a regular Ge-Ge bond near the interface of GeO2 on Ge(001) (model 2), 0.0 Å into the Ge from interface 1, total charge +1, reaction: Ge-H-Ge → Ge-Ge + H on a nearby anion by HISS + transition-state theory with a kT/h prefactor (remark: one path at one site in one model; the products have a lower arrangement; not checked against measurements) → zero-point-corrected log10 of the reverse reaction rate in s⁻¹ at 125 °C -15.7, zero-point-corrected log10 of the reverse reaction rate in s⁻¹ at 400 °C -3.8
threefold-coordinated N with a dangling bond (bonded to three Ga) near the Al2SiO5/GaN(0001) interface, 1.1 Å into the GaN from interface 2, the N face, (000-1), of GaN against Al2SiO5, total charge +1, reaction: among the atoms of N-H + H on an anion, a step that breaks N-H and O-H and forms N-H and O-H by HISS + transition-state theory with a kT/h prefactor (remark: one path at one site in one model; a more direct path may be much lower; more than one step, with one saddle converged; not checked against measurements) → zero-point-corrected log10 of the reverse reaction rate in s⁻¹ at 125 °C -9.9, zero-point-corrected log10 of the reverse reaction rate in s⁻¹ at 400 °C -0.3
an N dangling bond (backed by two Si) near the interface of Si2N2O on Si(001), 3.2 Å into the amorphous Si2N2O from interface 2, total charge 0, reaction: N• + H2 → N-H + H by r2SCAN+rVV10 + transition-state theory with a kT/h prefactor (remark: one path at one site in one model; only one step of a longer route, starting from an intermediate; not checked against measurements) → zero-point-corrected log10 of the reverse reaction rate in s⁻¹ at 125 °C 5.3, zero-point-corrected log10 of the reverse reaction rate in s⁻¹ at 400 °C 8.6
missing O atom near the interface of amorphous Hf0.5Zr0.5O2 with amorphous SiO2, 5.4 Å into the amorphous SiO2 from interface 1, total charge 0, reaction: Si-Si + H2 → Si-H + H-Si by HSE06 + transition-state theory with a kT/h prefactor (remark: one path at one site in one model; the products have a lower arrangement; not checked against measurements) → zero-point-corrected log10 of the reverse reaction rate in s⁻¹ at 125 °C -8.0, zero-point-corrected log10 of the reverse reaction rate in s⁻¹ at 400 °C 0.8